DFT results

compound  space group  method  remark  result
Sn2GeO6(20-3) surface  #14  r2SCAN+rVV10  -  surface energy 1.7 J/m2
Pr4Th6H6Se15  P63/m  HSE06  4f levels left out  calculated band gap 1.6 eV